crystal & theory & remark & minimum energy thermochemically required for the reaction at 0 K [eV] \\
\hline
gas-phase dissociative electron attachment e⁻ + MoCp(NO) → MoCp + NO⁻ & ωB97M-V//ωB97X-D3(BJ) & not checked against measurements; a ground state's spin is unsure; spin-contaminated & 3.01 \\